[DFT (r2SCAN)] amorphous In-Ga-Zn oxide (In:Ga:Zn = 2:1:1), O atom (bonded to 3 In and 1 Ga; 3.67 Å from the defect) at an O vacancy holding two H (charge 0; as two H on metals; the missing O was bonded to 2 In and 2 Zn; nearest metals Zn at 2.0 Å, In at 2.1 Å, In at 2.2 Å, Zn at 2.5 Å and Zn at 3.4 Å) (remark: not checked against measurements; a learned potential made the glass; with the core hole its sign may differ): initial-state O 1s core-level binding energy shift relative to the O average in the defect-free film = 0.86 eV, initial-state O 1s core-level binding energy shift relative to the same atom in the defect-free structure = 0.24 eV
[DFT (r2SCAN)] monoclinic ZrO₂ (P2₁/c), nitrogen–chlorine defect pair (NO–ClO), O site (3 × Zr, 2.05–2.16 Å) + O site (4 × Zr, 2.15–2.27 Å), q = 0 (remark: such values missed their lab check, which had only other elements): initial-state chemical shift of the zirconium 3d binding energy for one atom 1.5 Å from the centre of the defect, referenced to the perfect lattice = -0.26 eV, initial-state Zr 3d core-level binding-energy shift relative to the perfect crystal (single atom 2.9 Å from the defect center, lower value of the 2 inequivalent sites at that distance) = -0.28 eV, Zr 3d BE(defective) − BE(pristine), initial state only, single atom, higher-valued of 2 kinds of site at 2.9 Å from the defect centre = 0.23 eV, initial-state chemical shift of the zirconium 3d binding energy for one atom 3.1 Å from the centre of the defect, referenced to the perfect lattice = -0.28 eV, initial-state chemical shift of the zirconium 3d binding energy for one atom 3.3 Å from the centre of the defect, referenced to the perfect lattice = 0.14 eV, initial-state chemical shift of the zirconium 3d binding energy for one atom 3.6 Å from the centre of the defect, referenced to the perfect lattice = -0.35 eV
[scalar-relativistic ωB97M-V] free pair of neutral boron and rubidium atoms, unrestricted formalism, lowest electronic state obtained (remark: unlike r2SCAN's): Nα − Nβ at R = 0.125 Å = 2, Nα − Nβ at R = 0.15 Å = 2, Nα − Nβ at R = 0.2 Å = 0.00, Nα − Nβ at R = 0.25 Å = 0.00, Nα − Nβ at R = 0.3 Å = 0.00
[r²SCAN+rVV10] bare α-Al2O3(0001), reaction Al* + Hhfac(g) → Al(hfac)* + H* (on O) at a top Al atom (originally bonded to 3 O), 1.37 nm² cell (remark: not checked against measurements): energy of reaction for ligand uptake = -3.11 eV
[r²SCAN+rVV10] bare (0001) face of ruthenium, reaction Hf(NMe2)4 → Hf(NMe2)3* + NMe2* (Hf(NMe2)4 = tetrakis(dimethylamido)hafnium) at a full inhibitor layer of hexafluoroacetylacetone (enol) (bound by Hhfac → C5HO2F6* + ½ H2; 2.5 per nm²), 1.57 nm² supercell (remark: an unconfirmed saddle; the inhibitors move aside, over an unknown barrier): transition-state Bader charge of the reacting Ru atom = 0.15 e, transition-state Bader charge of the reacting Hf atom = 2.37 e, transition-state Bader charge of the reacting N atom = -1.11 e
[ωB97M-V//PBE0-D3(BJ)] the gas-phase reaction SbMe2Et → SbMe2 + Et: bond strength as the dissociation enthalpy at T = 298 K = 232.4 kJ mol⁻¹, ΔG (298 K, 1 bar) = 179 kJ mol⁻¹, ΔG (500 K, 1 bar) = 142 kJ mol⁻¹, ΔG (700 K, 1 bar) = 105 kJ mol⁻¹
[rev-vdW-DF2//r²SCAN+rVV10] Pt(111) with 0.9×10¹⁴ F/cm² on its terrace, etch step *PtF + *F → PtF2(g) (the Pt is an adatom, and takes F from the terrace), 1.07 nm² surface cell (remark: not checked against measurements; its electronic state is in doubt; the product is barely a minimum): reaction energy to the adsorbed products, before desorption = 0.20 eV
[DFT (r2SCAN)] Cl solute atom in the Σ7 (321)/[1̄11] symmetric tilt GB in face-centred cubic Cu, segregation site: most open Cu, boundary area per solute atom = 0.96 nm² (remark: this method missed its lab check): energy change on moving the solute from a substitutional site in bulk Cu to the segregation site = -0.93 eV
[HSE06+D3(BJ)//r²SCAN+rVV10] 4-atom Ag nucleus on a substrate-free MoS₂ monolayer with one S vacancy for every 16 top S sites, adsorption only, no surface reaction (remark: the same calculation in r2SCAN+rVV10 missed its lab check; the flat form isn't level): energy of the heaped or upright form less the flat-lying form = -0.52 eV
[ωB97M-V without VV10//ωB97X-D3(BJ)] gaseous Si(NMe2), name: (dimethylamido)silicon: net dipole moment = 2.17 D
[ωB97X-D3(BJ)] entrance-channel complex of the gas-phase MoO₂F₂ + HCOOH → MoO₂(HCOO)F + HF protolysis, 2S+1 = 1: ΔS with respect to the free reactants at 298 K and 1 bar = -164.9 J/(mol K), net Hirshfeld charge on the first reactant moiety = -0.16 e
[r²SCAN+rVV10] o-ZrO₂ (Pca2₁, polar) with 4.69% of O sites vacant and uncompensated, unstrained Zr₃₂O₆₁ supercell (remark: not checked against measurements): calculated band gap Eg (counting any defect levels) = 1.57 eV
[r²SCAN+rVV10] SiH₂I₂ adsorbed on OH-terminated 4H-SiC(0001), with one OH on each top Si atom, molecularly adsorbed at 1.02 per nm² (remark: an idealized termination): shortest nonbonded I···H distance between adsorbate I and surface H = 3.08 Å, largest change in I-Si bond length on adsorption = 0.003 Å, largest change in Si-H bond length on adsorption = 0.001 Å
[ωB97M-V] gas-phase reaction TeI2 + NH3 → TeI(NH2) + HI: absolute value of the TS imaginary frequency = 455 cm⁻¹, breaking N-H bond length in the transition state = 1.545 Å, breaking Te-I bond length in the transition state = 3.652 Å, TS I-H bond distance (bond being made) = 1.746 Å, TS Te-N bond distance (bond being made) = 2.046 Å
[RPBE ΔSCF on r²SCAN+rVV10 geometries] gaseous bis(ethylcyclopentadienyl)ruthenium (Ru(EtCp)2), Ru atom (bonded to 10 C), molecule in isolation (remark: its lab check passed, but lacked some of these elements; its calibration, in a metal, may not carry over; less sure for a transition metal in a compound): Ru 3d5/2 core-electron binding energy (CEBE) relative to vacuum after calibration to a single measured line = 285.37 eV
[r²SCAN molecular dynamics] rearranged amorphous Si₃N₄ with F and NH, one impact of a neutral 25 eV Ar atom, incident along the normal, aimed at a point 0.1 Å from the highest Si atom, on a line that passes 0.69 Å from F 0.6 Å above the top and 0.10 Å from Si 0.8 Å below the top, slab at 0 K, depths below the host's highest atom, negative above it (remark: one trajectory, not a mean; a learned potential made the glass): depth of the impinging particle after 1.2 fs of simulation time = -3.77 Å, depth of the impinging particle after 7.1 fs of simulation time = -3.12 Å, depth of the impinging particle after 13.1 fs of simulation time = -2.47 Å, depth of the impinging particle after 19.7 fs of simulation time = -1.84 Å, depth of the impinging particle after 29.1 fs of simulation time = -1.26 Å, depth of the impinging particle after 42.2 fs of simulation time = -0.72 Å